Simulation summary

Within MS2, a sheet of boron nitride (biaxially strained in plane by +1.5%) is found to have a CBM depth below vacuum of 1.0 eV.
Within DFT (r2SCAN), a sheet of MoW3Se8 (+3% biaxial strain in its plane) is found to have a CBM depth below vacuum of 4.3 eV.
A sheet of Sb2Te3 was studied in DFT (PBEsol), where its CBM depth below vacuum equals 4.1 eV.
A sheet of Si3H (biaxially strained in plane by -1%) was studied in BLYP, where its CBM depth below vacuum equals 3.3 eV.
A sheet of HfZrSn2Se8 was studied in WC, where its CBM depth below vacuum equals 5.4 eV.
Within LAK, a sheet of tin disulfide is found to have a CBM depth below vacuum of 5.0 eV.
Within DFT (PBEsol), a sheet of Bi2Te2Se (+0.8% biaxial strain in its plane) is found to have a CBM depth below vacuum of 4.7 eV.
A sheet of InSbSTe2 was studied in HSE06@PBE (remark: doubtful), where its CBM depth below vacuum equals 4.2 eV.
A sheet of Sn3S4Se2 (biaxially strained in plane by +0.5%) was studied in DFT (PBEsol) (remark: doubtful), where its CBM depth below vacuum equals 5.1 eV.
A sheet of FeAu2SiS4 was studied in DFT (r2SCAN), where its CBM depth below vacuum equals 4.4 eV.
A sheet of Ga4Se3Te3 (on the lattice of Sb4Se3Te3) was studied in DFT (r2SCAN) (remark: doubtful: a control may not isolate what it is meant to, or may not be quite as described), where its CBM depth below vacuum equals 4.9 eV.
A sheet of MoSSe was studied in DFT (LDA) (remark: doubtful), where its CBM depth below vacuum equals 3.8 eV.
A sheet of H2ZnO2 was studied in hybrid DFT (HSE06), where its CBM depth below vacuum equals 1.1 eV.
Within PW91, a sheet of CoBrCl (biaxially strained in plane by +0.5%) is found to have a CBM depth below vacuum of 6.0 eV.
A sheet of TlGaSSe was studied in hybrid DFT (HSE06) (remark: doubtful), where its CBM depth below vacuum equals 4.9 eV.
Within revPBE, a sheet of bismuth chloride (ΔL/L0 = +1.6% along the in-plane direction orthogonal to a shortest lattice vector, other dimensions clamped) is found to have a CBM depth below vacuum of 4.3 eV.
A sheet of Bi3SbTe6 was studied in PBE+D3, where its CBM depth below vacuum equals 4.3 eV.
Within r²SCAN+SOC, a sheet of LaTe2I2 is found to have a CBM depth below vacuum of 4.6 eV.
A sheet of lead(II) oxide was studied in MS2, where its CBM depth below vacuum equals 2.0 eV.
A sheet of BiSbSe2Te (-1% biaxial strain in its plane) was studied in optB86b-vdW, where its CBM depth below vacuum equals 4.8 eV.
Within HSE06@PBE, a sheet of thallium gallium diselenide (remark: doubtful) is found to have a CBM depth below vacuum of 4.1 eV.
Within HSE06@PBE, a sheet of Al4TeSeS2 (remark: doubtful) is found to have a CBM depth below vacuum of 3.7 eV.
Within DFT (r2SCAN), a sheet of ScTeCl (ΔL/L0 = +3.6% along the in-plane direction orthogonal to a shortest lattice vector, other dimensions clamped) is found to have a CBM depth below vacuum of 4.9 eV.
A sheet of tungsten disulfide (ΔL/L0 = +2% along the in-plane direction orthogonal to a shortest lattice vector, other dimensions clamped) was studied in DFT (r2SCAN), where its CBM depth below vacuum equals 4.2 eV.